Calculated properties

- monoclinic HfO2 [P21/c, #14], In–Zr defect pair (In_Hf–Zr_Hf), spin-1 center in the +1 charge state, symmetry close to C1: r²SCAN on HSE06 geometries net unpaired spin on all hafnium atoms combined -0.06 electrons, net unpaired spin on all indium atoms combined 0.00 electrons, net unpaired spin on all oxygen atoms combined 2.08 electrons, net unpaired spin on all zirconium atoms combined -0.02 electrons
- ordered Hf0.5Zr0.5O2 [Pc, #7], N–Sr defect pair (N_O–Sr_Hf), spin-1/2 center of approximate C1 symmetry in the +2 charge state, on the O site bonded to 2 Hf and 1 Zr (mean bond length 2.11 Å), polar o-phase, Hf and Zr ordered on alternate (001) planes: PBEsol on HSE06 geometries net unpaired spin on all hafnium atoms combined 0.01 electrons, net unpaired spin on all nitrogen atoms combined 0.50 electrons, net unpaired spin on all oxygen atoms combined 0.45 electrons, net unpaired spin on all strontium atoms combined 0.01 electrons, net unpaired spin on all zirconium atoms combined 0.04 electrons